Simulation summary

| compound | symmetry | theory | formation energy [eV per atom] |
|---|---|---|---|
| LiInSe2 | P-4m2 | HSE06 hybrid DFT | -1.01 |
| Sr2MnSnO6 | I4/m | SOGGA | -2.30 |
| Cd2 Mg1 Te4 Zn1 | Cm, monoclinic | DFT-LDA | -0.37 |
| Bi1 O10 Ta1 V2 | Amm2, orthorhombic | DFT (PBEsol) | -1.96 |